Simulation summary

Formula	Symmetry	System	Functional	Workfunction [eV]	observed
CuO	P42/mmc	(101) surface, 15.1 Å film	rSCAN	5.53	CuO (C2/c): work function 5.34 eV (photoelectric threshold of semiconductor, surface possibly not fully clean)
NbTaC2	P4/mmm	(110) surface, 11.1 Å film	DFT (PBE)	3.72	-
TiMo3N2 (titanium molybdenum nitride)	Imm2	(010) surface, slab thickness = 8.4 Å	DFT (PBEsol)	3.96	-
WCo3 intermetallic	Pm-3m	(111) surface, slab thickness = 6.2 Å	DFT (PBE)	5.13	-
ZrGe (zirconium germanide)	P63/mmc	(10-10) surface, slab thickness = 9.9 Å	DFT (PBEsol)	4.18	-
ThNi2P2 (thorium nickel phosphide)	P4/nmm	(100) surface, slab thickness = 6.1 Å	r2SCAN meta-GGA	4.00	-
TiVO4	P-421m	(100) surface, 6.8 Å film	r2SCAN meta-GGA	5.56	-
rock-salt ScP (001) surface	-	slab thickness = 10.5 Å	DFT (PBEsol)	4.45	-